{"formula": "NiO", "sg": "Fm-3m", "case": "no spin", "xc": "r²SCAN", "remark": "doubtful: it includes the strain energy of another functional's geometry", "E − E(FM start) [meV per Ni atom]": 807.7}
{"formula": "double perovskite La2NiPtO6", "case": "nonmagnetic calculation", "xc": "BEEF-vdW", "remark": "doubtful: it includes the strain energy of another functional's geometry", "E − E(FM start) [meV per Ni atom]": 596.9}
{"formula": "Pt2NiZn", "sg": "Pmmm", "case": "no spin", "xc": "DFT-LDA", "remark": "doubtful: it includes the strain energy of another functional's geometry", "E − E(FM start) [meV per Ni atom]": -7.73}
{"formula": "monoclinic PdNi3", "sg": "C2/m", "case": "nonmagnetic calculation", "xc": "HISS", "remark": "doubtful: it includes the strain energy of another functional's geometry", "E − E(FM start) [meV per Ni atom]": 805.5}
{"formula": "rhombohedral Ni5Sn", "sg": "R32", "case": "nonmagnetic calculation", "xc": "r²SCAN", "remark": "doubtful: it includes the strain energy of another functional's geometry", "E − E(FM start) [meV per Ni atom]": 7.32}
{"formula": "triclinic NiAsO2", "sg": "P1", "case": "nonmagnetic calculation", "xc": "AM05", "remark": "doubtful: it includes the strain energy of another functional's geometry", "E − E(FM start) [meV per Ni atom]": -27.46}
{"formula": "orthorhombic PtNi4Zn", "sg": "Cmmm", "case": "nonmagnetic calculation", "xc": "r²SCAN-L", "remark": "doubtful: it includes the strain energy of another functional's geometry", "E − E(FM start) [meV per Ni atom]": 32.20}
{"formula": "monoclinic Ni2Pd8Ga", "sg": "C2/m", "case": "(110)-layered antiferromagnetic order", "xc": "OFR2", "remark": "doubtful: it includes the strain energy of another functional's geometry", "E − E(FM start) [meV per Ni atom]": 49.95}
{"formula": "hexagonal CsNiF3", "sg": "P6_3/mmc", "case": "nonmagnetic calculation", "xc": "GGA-PBEsol", "E − E(FM start) [meV per Ni atom]": 1153}
{"formula": "MgPt2Ni", "sg": "P4/mmm", "case": "spins alternating (100) planes", "xc": "r²SCAN", "remark": "doubtful", "E − E(FM start) [meV per Ni atom]": 70.14}
{"formula": "monoclinic La2NiGaO6", "sg": "C2/m", "case": "nonmagnetic calculation", "xc": "GGA-PBEsol", "E − E(FM start) [meV per Ni atom]": 66.88}
{"formula": "hexagonal PtNi6Ge", "sg": "P-6m2", "case": "nonmagnetic calculation", "xc": "DFT-LDA", "remark": "doubtful: it includes the strain energy of another functional's geometry", "E − E(FM start) [meV per Ni atom]": 0.29}
{"formula": "tetragonal MgNi2O4", "sg": "I4_1/a", "case": "nonmagnetic calculation", "xc": "rSCAN", "remark": "doubtful: it includes the strain energy of another functional's geometry", "E − E(FM start) [meV per Ni atom]": 455.7}
{"formula": "tetragonal Rb2NiF5", "sg": "P4/mmm", "case": "nonmagnetic calculation", "xc": "OFR2", "remark": "doubtful: it includes the strain energy of another functional's geometry", "E − E(FM start) [meV per Ni atom]": -7.14}
{"formula": "tetragonal NiBi2O6", "sg": "P4_2/mnm", "case": "(001)-layered antiferromagnetic order", "xc": "WC", "remark": "doubtful: it includes the strain energy of another functional's geometry", "E − E(FM start) [meV per Ni atom]": 28.69}
{"formula": "rhombohedral Ni2ZrSnO6", "sg": "R3", "case": "nonmagnetic calculation", "xc": "r²SCAN", "E − E(FM start) [meV per Ni atom]": 1234}
{"formula": "cubic Sr2NiTaO6", "sg": "Fm-3m", "case": "nonmagnetic calculation", "xc": "r²SCAN+rVV10", "remark": "doubtful: it includes the strain energy of another functional's geometry", "E − E(FM start) [meV per Ni atom]": 416.1}
{"formula": "monoclinic Pd3Ni2", "sg": "C2/c", "case": "(001)-layered antiferromagnetic order", "xc": "HSE", "remark": "doubtful: it includes the strain energy of another functional's geometry", "E − E(FM start) [meV per Ni atom]": 33.37}
{"formula": "orthorhombic Ni3Ag5", "sg": "Cmmm", "case": "nonmagnetic calculation", "xc": "WC", "remark": "doubtful: it includes the strain energy of another functional's geometry", "E − E(FM start) [meV per Ni atom]": 1.73}
{"formula": "rhombohedral MgNiSn2O6", "sg": "R3", "case": "nonmagnetic calculation", "xc": "MS2", "remark": "doubtful: it includes the strain energy of another functional's geometry", "E − E(FM start) [meV per Ni atom]": 1776}
{"formula": "trigonal Sn2NiF6", "sg": "P-3", "case": "(10-10)-layered antiferromagnetic order", "xc": "HSE", "remark": "doubtful: it includes the strain energy of another functional's geometry", "E − E(FM start) [meV per Ni atom]": 4.08}
{"formula": "trigonal Ni5Al3", "sg": "P3m1", "case": "nonmagnetic calculation", "xc": "DFT-LDA", "remark": "doubtful: it includes the strain energy of another functional's geometry", "E − E(FM start) [meV per Ni atom]": 7.59}
{"formula": "tetragonal LaNi2S4", "sg": "I4_1/a", "case": "(110)-layered antiferromagnetic order", "xc": "GGA-PBEsol", "remark": "doubtful: the cells may differ in a second way, such as a distortion that only some of them made, so their differences needn't come from the stated change", "E − E(FM start) [meV per Ni atom]": -22.41}
{"formula": "tetragonal Ag2NiGeSe4", "sg": "I-4", "case": "(110)-layered antiferromagnetic order", "xc": "HSE", "remark": "doubtful", "E − E(FM start) [meV per Ni atom]": -2.55}